DFT results

Within r²SCAN, F in an interstitial position in tetragonal lead titanate is found to have a Bader charge of the F atom (defect charge +3) of -0.71 e and a Bader charge of the F atom (defect charge -1) of -0.79 e. Interstitial F in tetragonal BaTiO3 in P4mm was studied in r²SCAN (remark: the perfect host is probably unstable at 0 K), where its Bader charge of the F atom (defect charge +1) equals -0.82 e and its Bader charge of the F atom (defect charge -1) equals -0.77 e. F in an interstitial position in ordered Hf<sub>0.5</sub>Zr<sub>0.5</sub>O<sub>2</sub> in P-1 (alloy with ordered site occupancies) was studied in r²SCAN (remark: the guest may have taken a host atom's site), where its Bader charge of the F atom (defect charge +1) equals -0.80 e. F in an interstitial position in zinc-blende Ge<sub>0.5</sub>Si<sub>0.5</sub> was studied in r²SCAN, where its Bader charge of the F atom (defect charge +1) equals -0.90 e and its Bader charge of the F atom (defect charge -1) equals -0.91 e. F on Ge's site in GeSi3 in P-4m2 (an ordered alloy) was studied in r²SCAN (remark: this charge state isn't settled; may be far off, from a poor partition), where its Bader charge of the F atom (defect charge -1) equals -0.93 e. Within r²SCAN, F in an interstitial position in monoclinic hafnium oxide (remark: the guest may have taken a host atom's site) is found to have a Bader charge of the F atom (defect charge +1) of -0.80 e. Within r²SCAN, F in an interstitial position in diamond (carbon) is found to have a Bader charge of the F atom (defect charge +1) of -0.73 e, a Bader charge of the F atom (defect charge 0) of -0.71 e and a Bader charge of the F atom (defect charge -1) of -0.72 e. F in an interstitial position in tungsten trioxide in P2<sub>1</sub>/c was studied in r²SCAN, where its Bader charge of the F atom (defect charge +2) equals -0.71 e, its Bader charge of the F atom (defect charge +1) equals -0.71 e and its Bader charge of the F atom (defect charge -1) equals -0.66 e.